Sn₂GeSe₆ [R3̄, rhombohedral] was studied in CAM-B3LYP, where its calculated E_gap equals 3.3 eV.